{"formula": "SnSiO4", "sg": "F-43m", "xc": "GGA-PBE", "remark": "doubtful", "hole effective mass mh* harmonically averaged over directions [m₀]": 2.585}
{"formula": "In5Cl9", "sg": "R-3c", "xc": "GGA-PBEsol", "remark": "doubtful", "hole effective mass mh* harmonically averaged over directions [m₀]": 2.870}
{"formula": "SrPbTi2O6", "sg": "Pmm2", "case": "(010) biaxial strain, ε = -2.25%", "xc": "WC", "remark": "doubtful", "hole effective mass mh* harmonically averaged over directions [m₀]": 0.787}
{"formula": "Sn3GeSe4", "sg": "Pm", "case": "(001) biaxial strain, ε = -0.5%", "xc": "r²SCAN+rVV10", "hole effective mass mh* harmonically averaged over directions [m₀]": 0.272, "energy relative to the unstrained structure [meV/atom]": 0.414, "average in-plane stress (tensile positive) [GPa]": -0.429}